[RPBE on r²SCAN geometries] titanium trialuminide (I4/mmm), Sn on the Ti site, rich limits from the elemental reference phases or the onset of spontaneous vacancy formation, neglecting secondary compound phases (remark: not checked against measurements): defect formation energy of dissolved Sn, Ti-rich chemical potentials, bulk Sn reference = 3.03 eV, defect formation energy of dissolved Sn, Al-rich chemical potentials, bulk Sn reference = 1.48 eV
[r²SCAN] single Ca impurity atom in fluorosilicate glass (FSG) (SiOF) with 7% F, charge state +2, E_F at midgap, averaged over the lowest-energy site of each cell (remark: not checked against measurements; the glass is a bond-switching model): E_sol (ref. bulk Ca) = -1.95 eV, solution energy relative to a free Ca atom = -4.06 eV
[optB86b-vdW on r²SCAN geometries] nickel monoaluminide (Pm-3m), Mo on the Al site, rich limits from the elemental reference phases or the onset of spontaneous vacancy formation, neglecting secondary compound phases (remark: not checked against measurements): defect formation energy of dissolved Mo, Ni-rich chemical potentials, bulk Mo reference = 0.97 eV, defect formation energy of dissolved Mo, Al-rich chemical potentials, bulk Mo reference = 2.04 eV
[r²SCAN] an extra In atom in amorphous silicon oxycarbide with 9% C and no H, charge +1, Fermi level at mid-gap, mean over cells' lowest sites (remark: not checked against measurements; the glass is a bond-switching model): E_sol (ref. bulk In) = 0.45 eV, solution energy relative to a free In atom = -1.95 eV
[r²SCAN] interstitial Cd in amorphous Al2O3, charge state +1, E_F at midgap, averaged over the lowest-energy site of each cell (remark: not checked against measurements; a learned potential made the glass): E_sol (ref. bulk Cd) = 1.92 eV, solution energy relative to a free Cd atom = 0.85 eV
[RPBE on rescaled r²SCAN geometries] hafnium (P63/mmc), O bound to a monovacancy, relative to the vacancy-free host, O adjacent to 5 Hf, H2O as O source and H2 as by-product (remark: not checked against measurements; a site further from the vacancy may bind it more): solution energy without ZPE correction = -0.51 eV, heat of solution with the ZPE correction calculated in r2SCAN = -0.72 eV
[DD-PBE0 on r²SCAN geometries] interstitial Mg in amorphous InGaZnO4, charge state +2, E_F at midgap, averaged over the lowest-energy site of each cell (remark: not checked against measurements; a learned potential made the glass): solution energy relative to a free Mg atom = -7.18 eV
[rev-vdW-DF2 on r²SCAN+rVV10 geometries] non-crystalline GeS2, one He atom, min.-energy site, 1 cell, d(center–nearest atom) = 3.34 Å in pristine glass, min. contact d(He···Ge) = 3.36 Å (remark: not checked against measurements; a learned potential made the glass): solution energy (relative to the free gas, negative if bound) = -0.03 eV
[r²SCAN] TaSi2 (P6222), Ag on Ta's site, rich limits set by the pure elements or spontaneous vacancies, ignoring other compounds (remark: not checked against measurements): defect formation energy of dissolved Ag, Ta-rich chemical potentials, bulk Ag reference = 4.17 eV, defect formation energy of dissolved Ag, Si-rich chemical potentials, bulk Ag reference = 2.79 eV
[r²SCAN] Ir (Fm-3m), N trapped at a vacancy, N next to 3 Ir, including the vacancy's formation, N taken from NH3 with release of H2 (remark: not checked against measurements): solution energy without ZPE correction = 4.77 eV, E_sol (with ZPE) = 4.34 eV
[r²SCAN on r²SCAN+rVV10 geometries] amorphous SiOC (9 at.% C, no H, modeled as Si42C10O64), one CO molecule, min.-energy site, 1 cell, d(center–nearest atom) = 3.23 Å in pristine glass, min. contact d(C···O) = 3.12 Å (remark: not checked against measurements; the glass is a bond-switching model; for the intact gas, which may also react with the glass): solution energy (relative to the free gas, negative if bound) = -0.12 eV
[PBE0-D3(BJ) on r²SCAN+rVV10 geometries] non-crystalline SiOCN with 11 atom % H (represented by Si40O40N18C10H14), one Xe atom, min.-energy site, 1 cell, d(center–nearest atom) = 2.82 Å in pristine glass, min. contact d(Xe···H) = 2.84 Å (remark: not checked against measurements; the glass is a bond-switching model): solution energy (relative to the free gas, negative if bound) = -0.26 eV
[r²SCAN on r²SCAN+rVV10 geometries] Si22C22O33H66 supercell representing low-k OSG (SiCOH) with one terminal methyl per Si, one He atom, min.-energy site, 1 cell, d(center–nearest atom) = 2.4 Å in pristine glass, min. contact d(He···H) = 2.50 Å (remark: not checked against measurements; the glass is a bond-switching model): solution energy (relative to the free gas, negative if bound) = 0.01 eV
[r²SCAN] tantalum carbide (Fm-3m), Mn on the Ta site, rich limits from the elemental reference phases or the onset of spontaneous vacancy formation, neglecting secondary compound phases (remark: not checked against measurements): defect formation energy of dissolved Mn, Ta-rich chemical potentials, bulk Mn reference = 1.03 eV, defect formation energy of dissolved Mn, C-rich chemical potentials, bulk Mn reference = 0.40 eV
[r²SCAN] ditungsten nitride (I41/amd), Al at an interstitial site (remark: not checked against measurements; the host's order may not be its lowest; the ideal crystal is unstable in this method; a lower, wholly distorted structure isn't counted; it pushes an atom of N off its site): dissolution energy of Al, referenced to bulk Al = 6.34 eV
[DD-PBE0 on r²SCAN geometries] one additional Al atom in a densified amorphous SiO2 network, q = 0, ensemble mean over amorphous models, lowest-energy site in each (remark: not checked against measurements; the glass is a bond-switching model): solution energy relative to a free Al atom = -1.50 eV
[HSE06 on r²SCAN geometries] interstitial Cu in amorphous Zr2Al2O7, charge state -1, E_F at midgap, averaged over the lowest-energy site of each cell (remark: not checked against measurements; a learned potential made the glass; charge or spin leaves the guest in some cells; the glass settled further in some cells): solution energy relative to a free Cu atom = 0.58 eV
[RPBE on r²SCAN geometries] scandium trialuminide (Pm-3m), Pd on the Sc site, rich limits from the elemental reference phases or the onset of spontaneous vacancy formation, neglecting secondary compound phases (remark: not checked against measurements): defect formation energy of dissolved Pd, Al-rich chemical potentials, bulk Pd reference = -0.74 eV, defect formation energy of dissolved Pd, Sc-rich chemical potentials, bulk Pd reference = 1.00 eV
[r²SCAN on r²SCAN+rVV10 geometries] non-crystalline SiO2, one HCl molecule, min.-energy site, 1 cell, d(center–nearest atom) = 3.35 Å in pristine glass, min. contact d(H···O) = 2.17 Å (remark: not checked against measurements; a learned potential made the glass): solution energy (relative to the free gas, negative if bound) = -0.19 eV
[RPBE on rescaled r²SCAN geometries] TiSi2 (Fddd), O trapped at a vacancy of Ti, O next to 2 Si, including the vacancy's formation, O taken from O2 gas, removed Ti referred to the pure element (remark: not checked against measurements): solution energy without ZPE correction = 1.76 eV, heat of solution with the ZPE correction calculated in r2SCAN = 1.79 eV
[PBEsol on rescaled r²SCAN geometries] PtAl2 (Fm-3m), C trapped at a vacancy of Al, C next to 4 Al and 1 Pt, host Pt displaced off the lattice sites, including the vacancy's formation, C taken from CH4 with release of H2, removed Al referred to the pure element (remark: not checked against measurements): solution energy without ZPE correction = 5.37 eV, heat of solution with the ZPE correction calculated in r2SCAN = 4.81 eV
[RPBE on r²SCAN geometries] an extra Bi atom in amorphous Pd78Cu6Si16, relaxed from the largest voids, mean over sites (remark: not checked against measurements; a learned potential made the glass): E_sol (ref. bulk Bi) = 0.00 eV, transition-state solution energy for the easiest hop, relative to bulk bismuth = 0.85 eV
[r²SCAN+rVV10 on rescaled r²SCAN geometries] RuTi (Pm-3m), interstitial H, most stable site, H next to 2 Ru and 2 Ti, H taken from H2 gas (remark: not checked against measurements): solution energy without ZPE correction = 0.49 eV, heat of solution with the ZPE correction calculated in r2SCAN = 0.58 eV
[r²SCAN] molybdenum (Im-3m), F at an interstitial site, lowest-energy site, F coordinated by 4 Mo, F from HF with H2 released (remark: not checked against measurements): solution energy without ZPE correction = 4.25 eV, E_sol (with ZPE) = 4.23 eV
[DD-PBE0 on r²SCAN geometries] Ba interstitial in hydrogenated amorphous silicon nitride (a-SiN:H, 20 at.% H), q = 0, ensemble mean over amorphous models, lowest-energy site in each (remark: not checked against measurements; the glass is a bond-switching model): solution energy relative to a free Ba atom = -3.80 eV
[r²SCAN] CuAl2 (I4/mcm), I trapped at a vacancy of Al, I next to 4 Cu and 11 Al, including the vacancy's formation, I taken from I2 gas, removed Al referred to the pure element (remark: not checked against measurements): solution energy without ZPE correction = 2.78 eV, E_sol (with ZPE) = 2.80 eV
[r²SCAN+rVV10 on r²SCAN geometries] interstitial Cu in amorphous TeO2, charge state +1, E_F at midgap, averaged over the lowest-energy site of each cell (remark: not checked against measurements; a learned potential made the glass): E_sol (ref. bulk Cu) = 0.33 eV, solution energy relative to a free Cu atom = -3.81 eV
[PBEsol on rescaled r²SCAN geometries] trinickel aluminide (Pm-3m), V_Ni–Cl complex, Cl coordination: 4 Ni + 4 Al, incl. E_f of the Ni vacancy, μ_Cl from Cl2(g), μ_Ni from elemental Ni (remark: not checked against measurements; run without spin, though r2SCAN would give the crystal moments): solution energy without ZPE correction = 1.86 eV, heat of solution with the ZPE correction calculated in r2SCAN = 1.89 eV
[RPBE on rescaled r²SCAN geometries] ruthenium aluminide (Pm-3m), P at an interstitial site, energetically preferred site, P with 2 Al and 4 Ru neighbors, referenced to P2 gas (remark: not checked against measurements): solution energy without ZPE correction = 2.00 eV, heat of solution with the ZPE correction calculated in r2SCAN = 2.07 eV
[RPBE on r²SCAN geometries] TiTaN2 (I41/amd), Al on Ti's site, an ordered alloy (remark: not checked against measurements): solution energy of Al relative to bulk Al and bulk Ti = 1.45 eV
[DD-PBE0 on r²SCAN geometries] extra Mg atom in low-density amorphous SiO2, charge state +2, E_F at midgap, averaged over the lowest-energy site of each cell (remark: not checked against measurements; the glass is a bond-switching model): solution energy relative to a free Mg atom = -2.79 eV
[DD-PBE0 on r²SCAN geometries] an extra Co atom in hydrogenated amorphous silicon carbide (SiC:H) with 42% H, charge +1, Fermi level at mid-gap, mean over cells' lowest sites (remark: not checked against measurements; the glass is a bond-switching model; this method may prefer other sites): solution energy relative to a free Co atom = -1.41 eV